{"compound": "interstitial O in amorphous InGaZnO₄ (cooling rate of 3 × 10¹² K/s)", "method": "HSE06 (relaxed in HSE06)", "remark": "a learned potential made the glass; not checked against measurements; it may sooner change its charge at most sites; a lower hop is often missed", "standard deviation over sites of the lowest single-hop barrier (charge 0, the O-O bond passes to another pair of O) [eV]": 0.26}